formula & symmetry & theory & calculated density [g/cm3] & average nearest-neighbour interatomic distance [Å] & a-axis length [Å] & unit-cell parameter b [Å] & c-axis lattice parameter [Å] & mean distance between the zirconium site and the 10 closest atoms [Å] \\
\hline
ordered Hf$_{0.5}$Zr$_{0.5}$Si$_2$ & #38 & PBE & 6.371 & 2.578 & 3.666 & 3.695 & 14.70 & 2.815 \\